Computed values

At the LDA on r2SCAN+rVV10 geometries level, a shorted capacitor of polar (Pca21) ZrO2 (111) between Ru(0001) electrodes (6 cation planes thick, hcp Ru strained to fit the film, abrupt single-domain model, polarization counted from cubic fluorite, polarized from bottom to top, with one O vacancy just above cation plane 4 from the bottom (by its place in the cubic fluorite), on a site that is fourfold in the bulk, one per 46 Å², neutral cell) (remark: not checked against measurements) shows an uncorrected E_form per vacancy with μ set by O₂ at 0 K of 6.35 eV.